Computed values

compound	method	remark	log10 of the forward rate constant in s⁻¹ (200 °C, per site at unit coverages)	log10 of the forward rate constant in s⁻¹ (300 °C, per site at unit coverages)	log10 of the forward rate constant in s⁻¹ (400 °C, per site at unit coverages)	log10 of the backward rate constant in s⁻¹ (300 °C, per site at unit coverages)
RuCl2(CO)3* + AlH2* → RuCl(CO)3* + AlH2Cl* on Ru(0001)	harmonic transition-state theory on RPBE//rev-vdW-DF2	the barrier may be too low, as DFT didn't follow the whole path	10.4	10.8	11.0	0.8